{"compound": "trigonal MgLaCu₂Zn₂", "space_group": "P-3m1", "method": "HSE06 hybrid DFT", "near-Fermi-level density of states (DOS, window half-width ≈ 0.2 eV) [states/eV per atom]": 0.565}
{"compound": "trigonal ZrHf₂SSe₅", "space_group": "P3m1", "method": "r2SCAN+rVV10", "calculated density [g/cc]": 6.485, "average nearest-neighbor distance ⟨d_NN⟩ [Å]": 2.648, "lattice constant a [Å]": 3.745, "cell length c [Å]": 18.45, "Hf-site bond length averaged over the 6 nearest neighbours [Å]": 2.667}
{"compound": "trigonal Cs₂PdF₆", "space_group": "P-3m1", "system": "at 20 GPa", "method": "DFT (PBEsol)", "theoretical band gap [eV]": 2.21}
{"compound": "tetragonal AuZnAl₄", "space_group": "I4₁/amd", "method": "SevenNet-0 (machine-learned potential)", "remark": "without LO-TO splitting", "highest-frequency Γ mode without LO–TO splitting [cm⁻¹]": 283}
{"compound": "rhombohedral PbCdSTe", "space_group": "R3m", "method": "DFT (PBEsol)", "elastic stiffness c13 [GPa]": 6.84, "elastic stiffness c33 [GPa]": 25.82, "elastic stiffness c44 [GPa]": 13.91, "Poisson's ratio ν_H in the Hill approximation": 0.338, "v_L (polycrystal) [km s⁻¹]": 2.444, "transverse acoustic velocity v_T in polycrystalline form [km s⁻¹]": 1.210}
{"compound": "rhombohedral ordered AlP₀.₄Sb₀.₆", "space_group": "R3m", "method": "HSE06 hybrid DFT", "electron band mass [m0]": 0.18}
{"compound": "Sr2NiO3", "space_group": "Immm", "method": "optPBE-vdW", "near-Fermi-level density of states (DOS, window half-width ≈ 0.2 eV) [states/eV per atom]": 0.306, "spin polarization near the Fermi level [%]": -23.59, "largest atomic spin magnetic moment [μB]": 0.138}
{"compound": "monoclinic ordered GaTa₀.₅Nb₀.₅O₄", "space_group": "Cm", "method": "DFT (PBEsol)", "low-frequency dielectric constant": 14.9}